Simulation summary

- low-density a-InGaZnO4 model with ρ = 5.24 g·cm⁻³, O atom (neighbours Zn at 1.94 Å (which has 4 O), Ga at 1.95 Å (5 O), Zn at 2.04 Å (4 O), In at 2.17 Å (5 O)), defect-free, quenched sample 2, 1 eV broadening, energy scale calibrated to ZnO's measured peak: r2SCAN with half a core hole (remark: such values missed their lab check; a learned potential made the glass) onset energy of the oxygen K-edge NEXAFS spectrum at the 0.25 Mb level 532.09 eV, centroid energy of the O K-edge absorption spectrum between 528 and 548 eV 539.03 eV, O K-edge NEXAFS peak position (1st of 2) 535.2 eV, O K-edge photoabsorption peak location (no. 2 of 2) 538.2 eV